compound	theory	remark	activation barrier from the adsorbed reactant [eV]
H-transfer step from adsorbed CH3CH2CHC to the Rh(100) surface, CH3CH2CHC* → CH3CHCHC* + H*	r2SCAN+rVV10//rev-vdW-DF2	the same calculation in rev-vdW-DF2 missed its lab check	0.42